| Formula | Symmetry | System | Functional | Remark | Result |
|---|---|---|---|---|---|
| amorphous In-Ga-Zn-O (In:Ga:Zn = 1:1:4) | - | O atom (bonded to 1 In and 3 Zn; 3.61 Å from the defect) at interstitial H (charge +1; as a hydroxyl; nearest metals Zn at 2.3 Å, Zn at 2.4 Å, Zn at 2.5 Å, Zn at 2.6 Å and In at 2.7 Å) | r2SCAN | not checked against measurements; a learned potential made the glass; without the cell's charged background, about 0.2 eV higher per unit of positive charge; with the core hole its sign may differ | O 1s binding energy shift without final-state effects, relative to the O average in the defect-free film 0.27 eV; O 1s binding energy shift in the initial-state approximation, relative to the same atom without the defect 0.09 eV |
| the reaction CH2NH* → CH2* + NH* on Al-terminated RuAl(100) | - | - | harmonic transition-state theory on r2SCAN+rVV10//rev-vdW-DF2 | the same calculation in rev-vdW-DF2 missed its lab check on barriers | log10 of the forward rate coefficient in s⁻¹ at 200 °C -1.4; log10 of the forward rate coefficient in s⁻¹ at 300 °C 1.3; log10 of the forward rate coefficient in s⁻¹ at 400 °C 3.2; log10 of the site-normalized backward rate constant in s⁻¹ at unit coverages, 300 °C 2.1; log10 of the reactive sticking coefficient at 300 °C -1.9 |
| Ni<sub>5</sub>Al<sub>3</sub> | Cmmm | r2SCAN cell and atomic positions, with b > a > c | r2SCAN | - | areal ballistic conductance for transport normal to the (001) plane 0.652 ×10¹⁵ S/m²; areal ballistic conductance for transport normal to the (100) plane 0.663 ×10¹⁵ S/m²; areal ballistic conductance for transport normal to the (010) plane 0.450 ×10¹⁵ S/m²; areal ballistic conductance for transport normal to the (110) plane 0.581 ×10¹⁵ S/m²; areal ballistic conductance for transport normal to the (101) plane 0.642 ×10¹⁵ S/m²; areal ballistic conductance for transport normal to the (011) plane 0.624 ×10¹⁵ S/m² |
| gas-phase reaction SiMe3(SiH3) → SiMe2(SiH3) + Me | - | - | r2SCAN-D4//PBE0-D3(BJ) | - | BDE_298 339.6 kJ/mol |